Computed values

formula & symmetry & system & method & remark & result & lab value \\
\hline
barium telluride (Ba2Te3) & I4_1md, No. 109 & (110) surface, 9.4 Å film & WC & - & ionisation energy 4.28 eV & - \\
GaSe & - & neutral Se vacancy in a sheet, 36-atom cell, Se-rich & LDA & doubtful: it includes the strain energy of another functional's geometry & E_form 2.96 eV & - \\
lanthanum oxide (La2O3) & P6/mmm, No. 191 & Va_O^{0} center, under +2% of biaxial strain in the (0001) plane, 30-atom cell, La-rich & PBE+D3(BJ) & - & E_form 0.74 eV & - \\
ordered Zr0.5Ti0.5Ni4As2 & Cmmm, No. 65 & - & PBEsol & - & mean Ti–neighbor distance (18 nearest neighbors) 2.967 Å & - \\
AlBNP & P3m1, No. 156 & Ga_Al center, 1 in 9 & SevenNet-0+D3(BJ) (machine-learned potential) & - & substitution energy E_sub 1.44 eV & - \\
MnFeNi2 intermetallic & P4mm, No. 99 & - & PET-OMat-S (machine-learned potential) & - & bulk modulus 132 GPa & - \\
(10-10)-oriented wurtzite ZnS surface & P6_3mc, No. 186 & 9.8 Å film & HSE06@PBE & - & ionisation energy 6.78 eV & ZnS (phase not stated): ionisation energy = 7.5 eV \\
Hf2Al3 intermetallic & Fdd2, No. 43 & (100) surface, 9.5 Å film & r²SCAN & - & mean nearest-neighbour distance 2.710 Å; slab thickness d between the centres of the outermost atoms 8.467 Å; shortest nearest-neighbor distance 2.621 Å & - \\